DFT results

Calculations on Mn at the B position (Mn_B) in BMg3N3 (P6_3/mmc) (substituted fraction x = 1/6) with PBEsol+DMFT yield a maximum long-time d-shell magnetic moment in the paramagnetic phase of 3.962 Bohr magnetons and a maximum equal-time d-shell moment of 4.082 Bohr magnetons. Calculations on the (100) surface of K2SnBr4 (C2/m) (18.6 Å film) with optB88-vdW yield a valence band maximum below the vacuum level of 5.17 eV. With SevenNet-l3i5 (machine-learned potential), we obtain for Ca at the Np position (Ca_Np) in NpSn3 (P4/mmm) (substituted fraction x = 1/8) a substitution energy of -0.75 eV. With TM, we obtain for MnCdAl4O8 (F-43m) a magnetic moment of 0.36 μB/atom. Calculations on In at the Al position (In_Al) in Al3Au7 (P6_3mc) (substituted fraction x = 1/12) with DFT-PBEsol yield an electronic DOS in a window of about ±0.4 eV centered on the Fermi energy of 0.280 states/eV per atom. Calculations on a neutral Sb vacancy (V_Sb) in AgSbSn (F-43m) (24-atom supercell, referenced to the pure elements) with PBEsol+SOC yield an E_f of 0.85 eV. Calculations on Al2Cu2PtRhTi2 (P-4m2) with vdW-DF-C09 yield an electronic DOS in a window of about ±0.4 eV centered on the Fermi energy of 0.555 states/eV per atom. Calculations on In4AlP2Sb3 (Cm) with r²SCAN+rVV10+SOC (remark: doubtful: the gap is so narrow that the bands may be inverted) yield a CBM effective mass of 0.04 m0. Calculations on a neutral Sb-on-As antisite defect (Sb_As) (site 3 of 4) in As4In7P2Sb (R3m) (42-atom supercell, referenced to the pure elements) with DFT (LDA) (remark: doubtful: it includes the strain energy of another functional's geometry) yield an E_f of 0.22 eV. With WC, we obtain for In at the Ta position (In_Ta) in CuAl2-type NiTa2 (substituted fraction x = 1/16) an electronic DOS in a window of about ±0.4 eV centered on the Fermi energy of 0.906 states/eV per atom. Calculations on As2PTe3Y6 (P-1) with DFT (LDA) yield an electronic DOS in a window of about ±0.4 eV centered on the Fermi energy of 0.356 states/eV per atom. Calculations on a neutral Mo vacancy (V_Mo) (site 5 of 7) in Mo13W2 (P-1) (cell size N_atoms = 30) with DFT-HSE06 yield an electronic DOS in a window of about ±0.4 eV centered on the Fermi energy of 0.481 states/eV per atom. Calculations on a (111) slab of GaRh3 (approx. thickness 13 Å, Pt instead of the outermost Ga) with DFT-HSE06 yield an electronic DOS in a window of about ±0.2 eV centered on the Fermi energy of 0.571 states/eV per atom. With HSE12s, we obtain for a sheet of Hf2Ti2SnS10 (C2/m) (2 layers) a valence band maximum below the vacuum level of 7.03 eV. Calculations on CuRh2Si (Fm-3m) with r²SCAN+rVV10 yield an electronic DOS in a window of about ±0.4 eV centered on the Fermi energy of 0.413 states/eV per atom. Calculations on Ge at the Mg position (Ge_Mg) in C2Mg (P4_2/mnm) (substituted fraction x = 1/16) with DFT-PBEsol yield a substitution energy of 3.93 eV.